Simulation summary

L21 AlZrPd2 | r2SCAN | density 8.30 g/cm³ | cohesive energy 5.20 eV/atom | states at Fermi level 0.644 per eV per atom
CoAl3 (space group P63/mmc) | r2SCAN | density 4.22 g/cm³ | energy above competing phases -1 meV/atom | cohesive energy 4.24 eV/atom | states at Fermi level 0.17 per eV per atom
In2Hf2ScN2 (space group R-3m) | r2SCAN | density 9.58 g/cm³ | energy above competing phases 109 meV/atom | cohesive energy 5.69 eV/atom | states at Fermi level 0.37 per eV per atom
MoNb2Na2O6 (space group C2221) | r2SCAN | density 5.51 g/cm³ | energy above competing phases 40 meV/atom | cohesive energy 5.87 eV/atom
GaIr2 (space group Pnma) | r2SCAN | density 17.85 g/cm³ | energy above competing phases 80 meV/atom | cohesive energy 5.91 eV/atom | states at Fermi level 0.67 per eV per atom
TlLu17Ga18O54 (space group P3m1) | r2SCAN | density 8.20 g/cm³ | energy above competing phases 21 meV/atom | cohesive energy 5.97 eV/atom
Ga16PtCa7Se16S16 (space group P2) | r²SCANh | density 4.19 g/cm³ | energy above competing phases 43 meV/atom
CaMgIrCu3 (space group R3m) | r2SCAN | density 7.93 g/cm³ | energy above competing phases 3 meV/atom | cohesive energy 4.01 eV/atom | states at Fermi level 0.36 per eV per atom
SnGa2ZnAs4 (space group I-42m) | r2SCAN | density 5.39 g/cm³ | energy above competing phases 5 meV/atom | cohesive energy 3.09 eV/atom
KLaCo3Ge3 (space group P4/nmm), no spin | r²SCAN+rVV10 | density 5.76 g/cm³ | cohesive energy 4.36 eV/atom | states at Fermi level 0.625 per eV per atom
Sn2Te5 (space group R-3m) | r²SCAN+rVV10 | density 6.59 g/cm³ | energy above competing phases 38 meV/atom | cohesive energy 2.91 eV/atom | states at Fermi level 0.16 per eV per atom
Pd8Ba8O23 (space group P-1), non-spin-polarized | r2SCAN | density 6.42 g/cm³ | cohesive energy 4.59 eV/atom